LAK on r2SCAN geometries predicts that the 24 In atoms in InGaZnO4 in the amorphous phase (pristine, quenched model 4) (remark: such values missed their lab check, which had only other elements; a learned potential made the glass) has an absolute indium-115 quadrupolar coupling C_Q averaged over all indium atoms of 184 MHz, an average absolute ¹¹⁵In NQCC (C_Q) across the 12 sites bonded to 5 O atoms of 210 MHz and an average absolute ¹¹⁵In NQCC (C_Q) across the 10 sites bonded to 6 O atoms of 154 MHz.

HSE06 gives orthorhombic Pca2_1 ZrO2 with La and Ge on 6.25% and 3.12% of the cation sites and compensating V_O on 1.56% of the O sites (fully relaxed (zero stress), one Zr29La2GeO63 SQS realization, single ferroelectric domain, Voigt axes 1 ∥ long lattice vector and 3 ∥ P counted from fluorite) (remark: not checked against measurements; the polar phase is strongly distorted) an e33 piezoelectric coefficient of -1.06 C m⁻², an e31 piezoelectric coefficient of -1.42 C m⁻², an e32 piezoelectric coefficient of -1.48 C m⁻², an e15 piezoelectric coefficient of 0.31 C m⁻² and an e24 piezoelectric coefficient of 0.50 C m⁻².

PBEsol predicts that the band of the O-H stretch of hydrogen-bonded OH2 bonded to Ga (the 4th highest in wavenumber of 5 such; 2 modes per cell) on OH/H2O-terminated GaN(0001) (3:1 ratio, all surface Ga atoms capped) (supercell cross-section 1.0 nm²) (remark: not checked against measurements; the slab has an unscreened polarization field) has an IR intensity per cell from the dynamic dipole normal to the surface of 1.8 km/mol.

r2SCAN+rVV10 gives P42/nmc tetragonal Hf0.5Zr0.5O2, Er on 6.25% of cation sites, compensating O vacancies on 1.56% of O sites (in-plane cell vectors of the polar phase's (001) plane scaled by +2% biaxial strain, own orientation of lowest energy, one special quasi-random Hf15Zr15Er2O63 cell) (remark: this method missed its lab check; the tetragonal cell is distorted, and is tetragonal only on average) an average clamped static dielectric constant of 17.6, a static κ normal to the film at fixed strain, in-plane fourfold axis of 19.3, a lowest principal clamped static permittivity ε^S of 14.0, a median principal value of the static relative permittivity tensor, constant strain of 18.9 and a maximum principal value of the clamped static dielectric tensor (constant strain) of 19.9.